[r2SCAN ΔSCF on r2SCAN+rVV10 geometries] bare (101̄0) face of GaN, surface N atom (bonded to 3 Ga, and to Si of the adsorbate; 0.2 Å above the adsorbate-free surface's top heavy atom) beside reacted SiCl4 (split into Cl3Si (on Ga and N) and Cl (on Ga)), coverage 1.01 per nm² (remark: its lab check passed, but had no case like this; other products may be lower): N 1s binding energy (referenced to the vacuum level of the adsorbate-free surface, calibrated to one measured line) = 402.79 eV, binding energy offset of the nitrogen 1s photoemission peak from the substrate's own peak = 1.00 eV, N 1s BE shift from the substrate line (initial-state part only) = 0.72 eV, final-state contribution to the N 1s core-level shift relative to the substrate peak = 0.28 eV
[r2SCAN meta-GGA] zinc-blende GaSb (F-43m), Co on Ga's site, charge -1, 3 unpaired electrons: Co off-centering distance d_off = 0.02 angstrom